First-principles data

At the MACE-MPA-0+D3(BJ) (machine-learned potential) level, trigonal ScInGa2O6 in P-3m1 (ε_biax = -3% in the (10-10) plane, all other strains zero) shows an energy relative to the unstrained cell of 26.80 meV/atom and a mean in-plane stress, positive in tension of -13.35 GPa. According to PET-MAD-S 1.6 (machine-learned potential), orthorhombic KNbO3 in Amm2 ([001], [010] shear strain component = +3%) has an energy relative to the unstrained cell of 0.970 meV/atom and a shear stress of 0.719 GPa. According to GGA-PBEsol, PbSn4Te5 in I4/mmm (+3% biaxial strain in the (100) plane, other dimensions held) has an energy relative to the unstrained cell of 18.04 meV/atom and a mean in-plane stress, positive in tension of 2.850 GPa. According to PET-OMat-S (machine-learned potential), hexagonal Hf6NiSb2 in P-62m (-0.5% (0001) biaxial strain) has an energy relative to the unstrained cell of 0.592 meV/atom and a mean in-plane stress, positive in tension of -0.897 GPa. According to GFN1-xTB (tight binding), orthorhombic Ir7Pt in Cmmm (-1.2% (010) biaxial strain) has an energy relative to the unstrained cell of 3.987 meV/atom and a mean in-plane stress, positive in tension of -4.000 GPa. According to GGA-PBE, bixbyite Y2O3 (-0.5% (001) biaxial strain) has an energy relative to the unstrained cell of 0.538 meV/atom and a mean in-plane stress, positive in tension of -1.076 GPa. According to MACE-MPA-0 (machine-learned potential), orthorhombic WCr3O8 in Cmmm (ε_biax = +1.6% in the (001) plane, all other strains zero) has an energy relative to the unstrained cell of 6.385 meV/atom and a mean in-plane stress, positive in tension of 5.739 GPa. According to DFT-LDA, orthorhombic WCrGe2Si2 in Amm2 (ε_biax = +2% in the (100) plane, all other strains zero) has an energy relative to the unstrained cell of 16.40 meV/atom and a mean in-plane stress, positive in tension of 9.387 GPa. According to GGA-PBEsol, orthorhombic Ba2SrTi3O9 in Cmm2 (ε_biax = -3.6% in the (010) plane, all other strains zero) (remark: doubtful) has an energy relative to the unstrained cell of 41.23 meV/atom. According to r²SCAN, CaBe2As2 in P-3m1 (-2% uniaxial strain along [0001]) has an energy relative to the unstrained cell of 3.276 meV/atom and a uniaxial stress, positive in tension of -2.921 GPa. According to SevenNet-l3i5 (machine-learned potential), cubic MnPtNi6 in Fm-3m (uniaxially strained by +1.5% along [001]) has an energy relative to the unstrained cell of 0.963 meV/atom and a uniaxial stress, positive in tension of 1.812 GPa. At the MACE-MPA-0 (machine-learned potential) level, B4 MgO (uniaxially strained by +1.6% along [11-20]) shows an energy relative to the unstrained cell of 1.227 meV/atom and a uniaxial stress, positive in tension of 1.982 GPa. At the SevenNet-l3i5 (machine-learned potential) level, tetragonal NbSF2 in P4/mmm (ε_biax = -4.5% in the (001) plane, all other strains zero) shows an energy relative to the unstrained cell of 72.56 meV/atom and a mean in-plane stress, positive in tension of -14.08 GPa. At the GGA-PBE level, KCl (-3.6% (001) biaxial strain) (remark: doubtful) shows an energy relative to the unstrained cell of 13.36 meV/atom. At the r²SCAN level, Al3GaAs4 in P-43m (+4.5% biaxial strain in the (111) plane, other dimensions held) (remark: doubtful: it includes the strain energy of another functional's geometry) shows an energy relative to the unstrained cell of 78.07 meV/atom. At the GGA-PBEsol level, orthorhombic YSc2N3 in Immm (+1% [100] uniaxial strain, lateral dimensions fixed) shows an energy relative to the unstrained cell of 1.321 meV/atom and a uniaxial stress, positive in tension of 3.794 GPa.